W5Si3-type V₅Si₃ / r²SCAN0 / E_form -0.68 eV atom⁻¹; vs measured: formation enthalpy -110.5 kcal/mol (298 K)
rhombohedral Bi₂Te₃, free carriers (electrons) / HSE06 + spin-orbit coupling / Seebeck coefficient α for a doping density of 1e+18/cm³ at 900 K 4 μV/K
AgAuGa₄ in P4/mmm / r²SCAN / Vzz at the Au nucleus 2.35 ×10²¹ V/m² / quadrupole asymmetry parameter for gold 0.00 / Au quadrupolar coupling magnitude 31.0 MHz / highest ν_NQR(Au) 15.5 MHz
LaYCu₂O₂Te₂ in P4mm / r²SCAN + spin-orbit coupling / number density of carriers of each sign without doping at 600 K 2.7e+14 per cm³
V₂O₅ in Pnma, vanadium-site Mo, Wyckoff 4c, x = 0.37, y = 0.25, z = 0.02, at equilibrium with the competing phases the host would decompose into / r²SCAN+rVV10 with HSE06 band edges / formation energy (EF = Eg/2) -0.43 eV
BaGaBi in P3m1 / r²SCAN+rVV10 / electronic density of states N(EF) with SO coupling 0.012 per eV per atom
Cu₂ZnIn₂S₅ in Cm, neutral Zn-site vacancy, Zn-rich regime / r²SCAN (remark: ends as Cu on Zn's site beside a vacancy of Cu) / total moment difference (final − initial) 0.0 μB
WMo2Se6 in P3m1, electrons / r²SCAN + spin-orbit coupling (remark: The undoped crystal's own electrons and holes change the coefficient by 10 μV/K or more up to 10¹⁸ per cm³ at 900 K, and the second set's often at heavier doping and lower temperature too. Those values hang on the gap, and on giving electrons and holes the same relaxation time. r2SCAN usually makes a gap too narrow. HSE06 gives these bands a gap of 1.30 eV) / maximum PF/τ at 300 K 21 ×10¹⁰ W/(m K² s) / maximum PF/τ at 600 K 45 ×10¹⁰ W/(m K² s) / maximum PF/τ at 900 K 61 ×10¹⁰ W/(m K² s)
Rh2AuIn4 in R-3m, 197Au Mössbauer spectrum / r²SCAN / Au quadrupole splitting -4.31 mm/s / Vzz at the Au nucleus -40.6 ×10²¹ V/m² / quadrupole asymmetry parameter for gold 0.00
amorphous tantalum bismuth hafnium oxide (Bi/(Ta+Bi+Hf) = 0.22, Hf/(Ta+Bi+Hf) = 0.21) / r²SCAN (remark: a learned potential made the glass) / DC dielectric constant 24.697
Nb3Pt4Al2 in C2/m / r²SCAN / energy width ΔE of the hyperbolic window 0.00 eV
ZrFe₂GeC in Cmcm / r²SCAN + spin-orbit coupling / orbital magnetic moment of iron with spins along the b axis 0.059 μB / m_orb(Fe) for M ∥ a 0.042 μB
MgSiAs₂(001) deposited on AlGaAs₂(001) [zincblende (100)], coincidence cell 3 / HSE06 (remark: not checked against measurements) / valence band offset ΔEv (positive if lower in the substrate) -0.06 eV / conduction band offset ΔEc (positive if lower in the substrate) -0.08 eV
K3Np2O7 in C2 / r²SCAN / shortest Np–O distance 1.92 Å / shortest K–O distance 2.65 Å
Pd₃Te₂(010)/RuS₂(100) junction / r²SCAN+rVV10 (remark: this method failed a lab check: work of separation) / W_sep 1.51 J m-2
Co₂VGa in P4/mmm / r²SCAN + spin-orbit coupling / m_orb(Co) for M ∥ a 0.029 μB